DFT results

Crystal, Case, Method, Remark, CBM depth below vacuum [eV]
GeSnS₂Se₂, "ultrathin sheet, biaxially strained in plane by +2.4%", DFT (PBEsol), -, 5.7
Mo₂SSe₃, "ultrathin sheet, biaxially strained in plane by +0.75%", DFT (PBEsol), doubtful, 4.2
ScGe₂SbS₅, "ultrathin sheet, uniaxial Δa/a0 = +1%, with a the shortest lattice vector", DFT (r2SCAN), doubtful, 5.6
MoSTe, sheet, DFT (LDA), doubtful, 5.4
GeBi₂Te₄, ultrathin sheet, DFT (PBE), doubtful, 5.0
MoW₃S₂Se₆, "ultrathin sheet, biaxially strained in plane by -1.5%", HSE06@PBE, doubtful, 3.1
GeSe, "ultrathin sheet, uniaxial Δa/a0 = +2.25%, with a the shortest lattice vector", HSE06@PBE, -, 3.3
SbP, "ultrathin sheet, biaxially strained in plane by +4.5%", DFT (PBE), doubtful, 4.3